DFT (PBEsol) gives AgSn$_2$ in Fm$\bar{3}$m, no. 225 (+1.6% biaxial strain in the (111) plane, other dimensions held) a lowest optical phonon at the zone centre (negative if imaginary) of 84.78 cm⁻¹.
DFT (PBEsol) predicts that Ga4P3As in P3m1 (+1% biaxial strain in the (11-20) plane, other dimensions held) has a lowest optical phonon at the zone centre (negative if imaginary) of 55.33 cm⁻¹.
HSE03 predicts that ZrPtNi4 in F-43m has a lowest optical phonon at the zone centre (negative if imaginary) of 124.3 cm⁻¹.
DFT (PBEsol) gives HfRhPdSn in F-43m (on the lattice of HfRhNiSn) a lowest optical phonon at the zone centre (negative if imaginary) of 97.85 cm⁻¹.
DFT (PBEsol) predicts that Mn$_2$B (dimanganese boride) in I4/mcm, no. 140 (-1% biaxial strain in the (100) plane) has a lowest optical phonon at the zone centre (negative if imaginary) of 253.6 cm⁻¹.
DFT (PBEsol) predicts that Ti$_4$MoV$_3$C$_4$ in R3m, no. 160 has a lowest optical phonon at the zone centre (negative if imaginary) of 172.2 cm⁻¹.
r2SCAN meta-GGA gives Zn8SeTe7 in P3m1 (-2% biaxial strain in the (10-10) plane) a lowest optical phonon at the zone centre (negative if imaginary) of 20.52 cm⁻¹.
BEEF-vdW predicts that Pb$_2$SnSSe$_2$ in P$\bar{3}$m1, no. 164 (-2% biaxial strain in the (10-10) plane) has a lowest optical phonon at the zone centre (negative if imaginary) of -38.83 cm⁻¹.